DFT results

CoCrSi$_{2}$ (P2$_{1}$, No. 4), (001) surface plane, 13.7 Å thick by DFT-PBE → theoretical E$_{gap}$ 0.0 eV
GeSSe (P3m1, No. 156), sheet, 2 monolayers by r2SCAN+D3(BJ) (remark: doubtful: the gap is so narrow that the bands may be crossed or inverted) → theoretical E$_{gap}$ 0.1 eV
Bi$_{2}$Sb$_{2}$Se$_{2}$STe$_{3}$, sheet by PW91 → theoretical E$_{gap}$ 0.7 eV
Fe$_{2}$Si (I4/mmm, No. 139) by DFT (LDA) → theoretical E$_{gap}$ 0.0 eV
ZrNbC$_{2}$ (R-3m, No. 166) by optB88-vdW → theoretical E$_{gap}$ 0.0 eV
CoCu (P-3m1, No. 164), (10-10) surface plane, 8.6 Å thick by DFT-PBEsol → theoretical E$_{gap}$ 0.0 eV
ordered In$_{0.4}$Al$_{0.6}$Sb (R3m, No. 160), (11-20) surface plane, 6.7 Å thick by DFT (LDA) (remark: doubtful: the gap is so narrow that the bands may be crossed or inverted) → theoretical E$_{gap}$ 0.1 eV
ordered InSe$_{0.5}$S$_{0.5}$ (P3m1, No. 156), sheet, 2 monolayers by HSE06@PBE → theoretical E$_{gap}$ 1.9 eV
ordered In$_{0.25}$Ga$_{0.75}$P (Cm, No. 8), (010) surface plane, 9.8 Å thick by PBE0@PBE → theoretical E$_{gap}$ 2.3 eV
Au$_{2}$SO$_{4}$ (Fddd, No. 70), sheet, 1 ML by r2SCAN+rVV10 → theoretical E$_{gap}$ 2.1 eV
ordered MoSe$_{1.4}$Te$_{0.6}$ (Cm, No. 8), sheet, 1 ML by HSE06@PBE → theoretical E$_{gap}$ 1.9 eV
Ni$_{2}$InSn (Fm-3m, No. 225), (110) surface plane, 6.7 Å thick by vdW-DF-C09 → theoretical E$_{gap}$ 0.0 eV
VIr3 (I4/mmm), (100) surface, 3.8 Å film by DFT (r2SCAN) → theoretical E$_{gap}$ 0.0 eV
Al5GaAs6 (P31m) by PBE+D3(BJ) → theoretical E$_{gap}$ 1.4 eV
monoclinic NaOH (P21/m), (010) surface, 6.7 Å film by RPBE → theoretical E$_{gap}$ 2.7 eV
ordered Cs$_{0.5}$Na$_{1.5}$O (C2/m, No. 12), (100) surface plane, 13.4 Å thick by DFT-PBEsol → theoretical E$_{gap}$ 1.3 eV